Crystal; Space group; Theory; Average Bader volume of Tb [Å^3]; Average Bader volume of C [Å^3]; Average Bader volume of P [Å^3]; Average Bader volume of O [Å^3]; Average Bader volume of N [Å^3]; Average Bader volume of H [Å^3]
C6H10N3O11P2Tb; C2/c; r²SCAN+rVV10; 13.2; 7.7; 3.5; 16.2; 9.1; 5.0